DFT results

When a 2D form of Na₂H₆SnS₆ is calculated with HSE06@PBE, the electron affinity (EA) is 2.62 eV.
When a 2D form of ZnWO₄ (in-plane εxx = εyy = -1%) is calculated with DFT (PBEsol), the electron affinity (EA) is 4.09 eV.
When a 2D form of ordered GaSe₀.₅S₀.₅ is calculated with DFT-LDA (remark: doubtful), the electron affinity (EA) is 3.81 eV.
We ran PBE+SOC on a 2D form of GeSe₂ (in the GeS₂ lattice) and found that its electron affinity (EA) is 3.89 eV.
When a sheet of BAs is calculated with PBE+D3(BJ), the electron affinity (EA) is 4.25 eV.
When a 2D form of HfSeTe is calculated with HSE06 hybrid DFT (remark: doubtful), the electron affinity (EA) is 5.00 eV.
We ran DFT (PBE) on a 2D form of ScGe₂SbS₅ (remark: doubtful) and found that its electron affinity (EA) is 5.53 eV.
When a 2D form of MoSTe (in-plane εxx = εyy = -1.5%) is calculated with DFT (PBE) (remark: doubtful), the electron affinity (EA) is 3.28 eV.
When a 2D form of LiAlBr₄ is calculated with r²SCAN+rVV10, the electron affinity (EA) is 3.41 eV.
We ran r2SCAN meta-GGA on a 2D form of MoSeTe (remark: doubtful) and found that its electron affinity (EA) is 3.57 eV.
When a 2D form of BiSbSe₃ is calculated with r2SCAN meta-GGA (remark: doubtful), the electron affinity (EA) is 4.94 eV.
We ran DFT (PBEsol) on a sheet of CdSeMoO6 (+0.5% biaxial strain in its plane) and found that its electron affinity (EA) is 5.12 eV.
When a 2D form of CoCrCl₆ (ε = +4% along the shortest lattice translation, zero transverse strain) is calculated with DFT (PBEsol), the electron affinity (EA) is 5.43 eV.
When a 2D form of MoTe₂ (in-plane εxx = εyy = +1%) is calculated with DFT (PBE), the electron affinity (EA) is 3.94 eV.
We ran PW91 on a 2D form of GaS and found that its electron affinity (EA) is 4.00 eV.
We ran DFT-LDA on a sheet of Sc2Se2Te and found that its electron affinity (EA) is 4.87 eV.